Relaxed structures from a DFT study of one impact of a neutral 5 eV H atom on bare MgO(100); incident along the normal, on a line that passes 1.09 Å from O at the top and 1.11 Å from Mg at the top

They can include metastable forms, forms that only their symmetry keeps from distorting, and reference structures, such as a clean host or a free molecule. Many lattices were held, and may come from another functional. Learned potentials proposed many of the starting structures, and made any amorphous part.

A slab after an impact (1 H, 96 Mg and 96 O atoms, net moment 1 μB), relaxed in r2SCAN with the first 32 atoms held:
193
Lattice="11.8655 0 0 0 11.8655 0 0 0 24.5" pbc="T T F"
O 1.464 1.476 2
O 4.431 1.476 2
O 7.397 1.476 2
O 10.364 1.476 2
Mg 2.948 2.96 2.04
Mg 5.915 2.96 2.04
Mg 8.881 2.96 2.04
Mg 11.847 2.96 2.04
O 1.464 4.442 2
O 4.431 4.442 2
O 7.397 4.442 2
O 10.364 4.442 2
Mg 2.948 5.926 2.04
Mg 5.915 5.926 2.04
Mg 8.881 5.926 2.04
Mg 11.847 5.926 2.04
O 1.464 7.408 2
O 4.431 7.408 2
O 7.397 7.408 2
O 10.364 7.408 2
Mg 2.948 8.892 2.04
Mg 5.915 8.892 2.04
Mg 8.881 8.892 2.04
Mg 11.847 8.892 2.04
O 1.464 10.375 2
O 4.431 10.375 2
O 7.397 10.375 2
O 10.364 10.375 2
Mg 2.948 11.859 2.04
Mg 5.915 11.859 2.04
Mg 8.881 11.859 2.04
Mg 11.847 11.859 2.04
O 0.008 0.012 4.119
O 2.977 0.016 4.119
O 5.941 0.011 4.12
O 8.904 0.007 4.119
Mg 1.494 1.509 4.105
Mg 4.453 1.491 4.108
Mg 7.418 1.486 4.108
Mg 10.386 1.486 4.108
O 0.009 2.979 4.12
O 2.977 2.982 4.12
O 5.939 2.976 4.121
O 8.904 2.973 4.12
Mg 1.496 4.476 4.106
Mg 4.463 4.472 4.103
Mg 7.419 4.452 4.108
Mg 10.386 4.452 4.108
O 0.009 5.944 4.12
O 5.942 5.944 4.12
O 8.904 5.938 4.12
O 2.979 5.95 4.12
Mg 1.496 7.442 4.106
Mg 4.463 7.441 4.106
Mg 7.42 7.418 4.108
Mg 10.386 7.419 4.108
O 0.009 8.911 4.119
O 2.979 8.917 4.119
O 5.942 8.91 4.119
O 8.904 8.905 4.12
Mg 1.497 10.408 4.107
Mg 4.465 10.404 4.107
Mg 7.42 10.385 4.108
Mg 10.386 10.385 4.108
Mg 0.044 0.043 6.23
Mg 3.01 0.044 6.231
Mg 5.977 0.043 6.231
Mg 8.943 0.043 6.229
O 1.526 1.526 6.234
O 4.492 1.528 6.236
O 7.456 1.525 6.235
O 10.424 1.525 6.233
Mg 0.044 3.011 6.23
Mg 3.007 3.007 6.226
Mg 5.98 3.008 6.228
Mg 8.943 3.01 6.231
O 1.531 4.494 6.236
O 4.492 4.492 6.218
O 7.453 4.491 6.235
O 10.424 4.49 6.233
Mg 0.044 5.977 6.23
Mg 3.008 5.981 6.227
Mg 5.98 5.979 6.228
Mg 8.943 5.976 6.231
O 1.529 7.459 6.234
O 4.494 7.455 6.234
O 7.455 7.453 6.235
O 10.424 7.456 6.233
Mg 0.044 8.943 6.23
Mg 3.011 8.944 6.23
Mg 5.977 8.943 6.231
Mg 8.943 8.942 6.231
O 1.528 10.426 6.232
O 4.493 10.426 6.232
O 7.457 10.422 6.232
O 10.424 10.422 6.232
Mg 4.496 4.495 8.268
O 0.039 0.037 8.364
O 3.006 0.041 8.369
O 5.973 0.04 8.366
O 8.939 0.039 8.354
Mg 1.521 1.52 8.36
Mg 4.501 1.527 8.368
Mg 7.465 1.531 8.367
Mg 10.432 1.533 8.369
O 0.043 3.005 8.368
O 3.006 3.004 8.355
O 5.964 3.015 8.368
O 8.937 3.006 8.368
Mg 1.528 4.501 8.368
Mg 7.466 4.498 8.371
Mg 10.431 4.498 8.371
O 0.042 5.972 8.368
O 3.017 5.964 8.37
O 5.958 5.956 8.379
O 8.936 5.97 8.369
Mg 1.53 7.466 8.369
Mg 4.499 7.466 8.371
Mg 7.466 7.465 8.371
Mg 10.431 7.464 8.37
O 0.043 8.937 8.366
O 3.008 8.936 8.369
O 5.971 8.933 8.368
O 8.938 8.936 8.366
Mg 1.532 10.429 8.37
Mg 4.499 10.43 8.371
Mg 7.463 10.427 8.369
Mg 10.433 10.427 8.368
Mg 8.947 0.046 10.434
Mg 2.923 2.922 10.412
O 4.497 4.496 10.42
Mg 0.045 0.044 10.508
Mg 3.019 0.04 10.511
Mg 5.978 0.044 10.511
O 1.515 1.513 10.47
O 4.498 1.549 10.463
O 7.473 1.531 10.469
O 10.436 1.535 10.472
Mg 0.04 3.016 10.509
Mg 6.024 2.985 10.499
Mg 8.951 3.018 10.513
O 1.547 4.497 10.459
O 7.456 4.499 10.492
O 10.437 4.5 10.498
Mg 0.045 5.981 10.511
Mg 2.986 6.026 10.503
Mg 5.994 5.993 10.522
Mg 8.946 5.978 10.514
O 1.532 7.471 10.494
O 4.501 7.453 10.494
O 7.467 7.465 10.498
O 10.434 7.466 10.484
Mg 0.049 8.945 10.51
Mg 3.016 8.948 10.514
Mg 5.979 8.945 10.513
Mg 8.945 8.944 10.51
O 1.538 10.434 10.486
O 4.5 10.433 10.498
O 7.467 10.432 10.47
O 10.436 10.431 10.471
H 4.192 4.163 11.3
O 3.088 3.097 12.475
O 0.044 0.041 12.611
O 5.975 0.046 12.615
O 8.943 0.04 12.593
O 3.005 0.074 12.623
Mg 1.532 1.531 12.568
Mg 7.468 1.53 12.57
Mg 10.429 1.528 12.565
Mg 4.51 1.57 12.593
O 0.07 3.001 12.616
O 5.982 3.019 12.617
O 8.953 3.004 12.625
Mg 1.54 4.503 12.56
Mg 7.461 4.497 12.635
Mg 10.434 4.5 12.631
O 0.044 5.972 12.622
O 3.014 5.979 12.627
O 5.968 5.971 12.649
O 8.944 5.972 12.636
Mg 1.533 7.466 12.635
Mg 4.499 7.463 12.634
Mg 7.465 7.465 12.635
Mg 10.431 7.465 12.569
O 0.041 8.941 12.623
O 5.977 8.945 12.633
O 8.942 8.94 12.621
O 3.008 8.951 12.636
Mg 1.532 10.431 12.57
Mg 4.501 10.435 12.632
Mg 7.468 10.434 12.564
Mg 10.429 10.433 12.565
Mg 4.513 4.558 13.301
